Simulation summary

DFT-r2SCAN run on tetragonal NbAl₃ (I4/mmm, no. 139), D022 structure, in tension along [111], other stresses relaxed (remark: past the first instability in r2SCAN) finished: d(Nb–Al) of the most stretched bond at tensile strain ε = 30% = 3.568 Å